1. In0.4375Ga0.5625As0.6875P0.3125/Al0.5625In0.4375P heterojunction (substrate: GaAs(001)): HSE06 with spin–orbit coupling hole barrier from the first layer into the second 0.798 eV, calculated first layer's gap 1.14 eV